First-principles data

Na2ZrTeO6 (No. 148) was studied in DFT-r2SCAN, where its E_f equals -2.24 eV atom⁻¹.
Na2W4O13 (No. 5) was studied in DFT-r2SCAN, where its cell volume per atom equals 13.8 A^3/atom.
Y3O4Br (Cmcm) was studied in r²SCAN+rVV10, where its Br EFG Vzz equals -8.12 10²¹ V/m², its EFG asymmetry parameter η at Br equals 0.63, its ν_NQR(⁷⁹Br) equals 32.3 MHz and its ⁷⁹Br quadrupolar coupling constant CQ equals 60.60 MHz.
Within DFT-HSE06, SrO (No. 194) is found to have a calculated direct band gap of 4.83 eV. In the lab, SrO (NaCl type, Fm-3m) shows a smallest direct gap of 5.79 eV (single crystal, 2 K, direct gap at X point).
Within isotropic Eliashberg theory in r²SCAN, HfZnAl (No. 74) is found to have a superconducting Tc within the isotropic approximation to Eliashberg theory of 0.0 K.
Within r²SCAN, for the best-conducting or the mean polarisation, NiAs-type CoSb (P63/mmc) (remark: above a zero of ε1 at 2.11 eV that is too damped to count) is found to have a first plasmon energy Ep (best-conducting or mean polarisation) of 18.57 eV.
KBeB3N4 (No. 25) was studied in DFT-r2SCAN, where its energy relative to the most stable decomposition products equals -6 meV per atom.
Within DFT-r2SCAN, Al4Si2C5 (R-3m) is found to have a calculated energy band gap of 1.34 eV.
Within DFT-r2SCAN, Rb3AgO (No. 221) is found to have a magnetic moment of 0.00 μB per atom.
Within DFT-r2SCAN, Cu8Zn9NiS18 (No. 157) is found to have a cell volume per atom of 18.2 A^3/atom.
Within DFT-HSE06, CaWO4 (No. 88) is found to have an E_f of -2.67 eV atom⁻¹. When it is measured, the formation enthalpy is -1645.2 kJ/mol (single crystal, 298 K).
Within DFT-HSE06, KNaTeO3 (No. 147) is found to have a calculated direct band gap of 4.75 eV.
Within DFT-PBEsol, LuPb (No. 63) is found to have an E_f of -0.38 eV atom⁻¹.
Within r²SCAN, from the Fermi surface, V3Sn (No. 223) is found to have an average plasma frequency of 0.48 eV.
Zn4Si2O7(OH)2·H2O (No. 44) was studied in at 0 K, r²SCAN, where its maximum rij^S equals 0.87 pm/V, its maximum clamped electro-optic figure of merit n³r equals 3.8 pm/V and its clamped n³r/ε in the optimal direction (ε parallel to the applied field) equals 0.71 pm/V.
K2LiAlH3F3 (No. 160) was studied in r²SCAN+rVV10, where its E_f equals -1.95 eV atom⁻¹.
Hg2CdCl2F4 (No. 164) was studied in r²SCAN+rVV10, where its mass per unit volume equals 7.03 g/cm³, its energy relative to the most stable decomposition products equals 3 meV per atom and its cohesive energy equals 2.67 eV atom⁻¹.
rock-salt CsBr (Fm-3m) (no spin) was studied in DFT-r2SCAN, where its E_f equals -2.02 eV atom⁻¹. Experiment gives CsBr (Pm-3m) a formation enthalpy of -395 kJ/mol, or -2.05 eV/atom (298 K).
Within DFT-r2SCAN, SrTlIn (No. 186) is found to have a mass per unit volume of 7.38 g/cm³, an energy relative to the most stable decomposition products of 6 meV per atom, a cohesive energy of 2.62 eV atom⁻¹ and a DOS(EF) of 0.14 per eV per atom.
Within DFT-r2SCAN, Li9B18P (No. 38) is found to have a magnetic moment of 0.00 μB per atom.
Within vdW-DF-cx, SbAs (No. 62) is found to have a magnetic moment of 0.00 μB per atom.
KNa2NbO4 (No. 121) was studied in DFT-r2SCAN, where its magnetic moment equals 0.00 μB per atom.
Within r²SCAN+rVV10 with independent particles and HSE06's gap, at long wavelengths, K3NbSe4 (No. 62) is found to have an IPA birefringence Δn(0) in the static limit of 0.046 and an independent-particle refractive index in the long-wavelength limit of 2.22.
Within DFT-r2SCAN, CaAg10P2 (No. 139) is found to have a mass per unit volume of 8.43 g/cm³, a cohesive energy of 3.07 eV atom⁻¹ and a DOS(EF) of 0.268 per eV per atom.